Simulation summary

compound  functional  remark  result
amorphous Ga0.6Si0.4O1.24N0.31 on 4H-SiC  r2SCAN with hybrid band edges  a learned potential made the glass  hole injection barrier 1.599 eV
crystalline Ti<sub>3</sub>HfC<sub>4</sub>–a-ZrO<sub>2</sub> interface  r2SCAN with HSE06 band edges  a learned potential made the glass; doubtful  Schottky barrier to the valence band 3.301 eV
amorphous Mg0.7P0.3O1.45 on GaN  r2SCAN with hybrid band edges  a learned potential made the glass  hole injection barrier 1.332 eV
largely disordered MoSr–a-HfSiO<sub>4</sub> interface, with 2 O/nm² at the interface  r2SCAN with HSE06 band edges  a learned potential made the glass; doubtful  Schottky barrier to the valence band 5.21 eV
crystalline MoV–a-HfSiO<sub>4</sub> interface, with 2 O/nm² at the interface  r2SCAN with HSE06 band edges  a learned potential made the glass; doubtful  Schottky barrier to the valence band 4.607 eV
amorphous Zr0.6Lu0.4O1.54N0.17 on 4H-SiC  r2SCAN with hybrid band edges  a learned potential made the glass  hole injection barrier 1.602 eV
Zr<sub>3</sub>Mn–a-HfO<sub>2</sub> interface  r2SCAN with HSE06 band edges  a learned potential made the glass; doubtful  Schottky barrier to the valence band 4.287 eV
crystalline HfNb on amorphous ZrO2 with 7 O/nm² between them  r2SCAN with HSE06 band edges  a learned potential made the glass; doubtful  Schottky barrier to the valence band 4.367 eV
largely disordered HfNi–a-HfO<sub>2</sub> interface, with 7 O/nm² at the interface  r2SCAN with HSE06 band edges  a learned potential made the glass; doubtful  Schottky barrier to the valence band 4.205 eV
Fe<sub>3</sub>Ta–a-ZrO<sub>2</sub> interface  r2SCAN with HSE06 band edges  a learned potential made the glass; doubtful  Schottky barrier to the valence band 3.891 eV
largely disordered BeIr–a-Al<sub>2</sub>O<sub>3</sub> interface, with 4.5 O/nm² at the interface  r2SCAN with HSE06 band edges  a learned potential made the glass; doubtful  Schottky barrier to the valence band 3.708 eV
amorphous Si0.8In0.2O1.9 on GaN  r2SCAN with hybrid band edges  a learned potential made the glass  hole injection barrier 2.263 eV